Simulation summary

Within DFT (r2SCAN), YFe2GeSi (I4mm, no. 107) ((001) biaxial strain, ε_∥ = +1.5%, ε_⊥ = 0) (remark: doubtful: it relaxed to a cell whose proportions differ from the given one's by over 8%; without LO-TO splitting) is found to have a highest Γ-point phonon frequency of 360 cm-1.

Within PET-OMAD-S (machine-learned potential), TlInS (Cmcm, no. 63) (-0.8% biaxial strain parallel to (001)) (remark: without LO-TO splitting) is found to have a highest Γ-point phonon frequency of 218 cm-1.

elpasolite Cs2NaLuBr6 (Fm-3m) was studied in PET-MAD-S 1.6+D3(BJ) (machine-learned potential) (remark: without LO-TO splitting), where its highest Γ-point phonon frequency equals 190 cm-1.

Within hybrid DFT (HSE06), NbPdS2 (P-6m2, no. 187) (remark: without LO-TO splitting) is found to have a highest Γ-point phonon frequency of 516 cm-1.

Within DFT (r2SCAN), Ta8Ni3C (P422, no. 89) (cell parameters taken from Ta8Si3C) (remark: without LO-TO splitting) is found to have a highest Γ-point phonon frequency of 342 cm-1.

ScAgZnAl (F-43m) (+1% biaxial strain in the (001) plane) was studied in DFT-PBEsol (remark: without LO-TO splitting), where its highest Γ-point phonon frequency equals 247 cm-1.

Within DFT (LDA), ordered Ba0.5Ca0.5O (P63/mmc, no. 194) (remark: without LO-TO splitting) is found to have a highest Γ-point phonon frequency of 510 cm-1.

GaAl4P4Sb (R3m) was studied in PET-OMat-S (machine-learned potential) (remark: without LO-TO splitting), where its highest Γ-point phonon frequency equals 444 cm-1.

LiCd2AlO4 (I-42m, no. 121) (cell parameters taken from LiZn2AlO4) was studied in DFT (r2SCAN) (remark: without LO-TO splitting), where its highest Γ-point phonon frequency equals 832 cm-1.

Within DFT-PBEsol, InB3Sb2As2 (Amm2, no. 38) (remark: without LO-TO splitting) is found to have a highest Γ-point phonon frequency of 593 cm-1.

Within DFT (LDA), CuZnBi (F-43m, no. 216) (cell parameters taken from CuSnBi) (remark: without LO-TO splitting) is found to have a highest Γ-point phonon frequency of 99 cm-1.

HfZn3 (Pm-3m, no. 221) was studied in hybrid DFT (HSE06) (remark: without LO-TO splitting), where its highest Γ-point phonon frequency equals 189 cm-1.

AuPb (P21/m) was studied in DFT-PBEsol (remark: without LO-TO splitting), where its highest Γ-point phonon frequency equals 110 cm-1.

Within DFT-PBEsol, In2Ga2PAs3 (R3m, no. 160) (+1% biaxial strain parallel to (10-10)) (remark: without LO-TO splitting) is found to have a highest Γ-point phonon frequency of 313 cm-1.

NiPdZn10 (C2/m, no. 12) was studied in DFT-PBEsol (remark: without LO-TO splitting), where its highest Γ-point phonon frequency equals 229 cm-1.

Cs2TeO4 (I-42m, no. 121) was studied in r2SCAN+D3(BJ)-ATM (remark: without LO-TO splitting), where its highest Γ-point phonon frequency equals 792 cm-1.

Within DFT-PBEsol, Ag2Na3H5 (C2/m) (on the lattice of K2Na3H5) (remark: without LO-TO splitting) is found to have a highest Γ-point phonon frequency of 1276 cm-1.

AgAl4 (I4/mmm, no. 139) was studied in hybrid DFT (HSE06) (remark: doubtful: the k-mesh, or the interpolation on it, may be too coarse; without LO-TO splitting), where its highest Γ-point phonon frequency equals 288 cm-1.

NaCuGa2O4 (P-6m2) was studied in hybrid DFT (HSE06) (remark: without LO-TO splitting), where its highest Γ-point phonon frequency equals 742 cm-1.

Bi2O2S (P-3m1, no. 164) (+2% biaxial strain parallel to (0001)) was studied in DFT-PBEsol (remark: without LO-TO splitting), where its highest Γ-point phonon frequency equals 382 cm-1.

Within DFT-PBEsol, CaSn2Te3 (P-3m1, no. 164) (remark: without LO-TO splitting) is found to have a highest Γ-point phonon frequency of 185 cm-1.

Within DFT-PBEsol, In5B2AsSb6 (R3m, no. 160) (remark: without LO-TO splitting) is found to have a highest Γ-point phonon frequency of 569 cm-1.

Within SevenNet-l3i5 (machine-learned potential), Ta2PtAl3 (P63/mmc) (remark: without LO-TO splitting) is found to have a highest Γ-point phonon frequency of 567 cm-1.

CuHg2InTeS3 (P1, no. 1) (cell parameters taken from CuHg2GaTeS3) was studied in DFT (r2SCAN) (remark: without LO-TO splitting), where its highest Γ-point phonon frequency equals 331 cm-1.